First-principles data

reaction Mo(PhEt)2* → Mo(cyclo[C(CHCH3)CHCHCHCHCH])(PhEt)* + H* on Mo(321) precovered with 7.8 H per nm², 1.67 nm² cell, PhEt: ethylbenzene | harmonic transition-state theory on RPBE//rev-vdW-DF2 (remark: any barrier to entering the layer is left out; may be too fast, as any rise to the separated fragments isn't counted) | log10 γ (reaction probability per gas-phase collision with the surface, no blocking by the layer, 300 °C) 0.0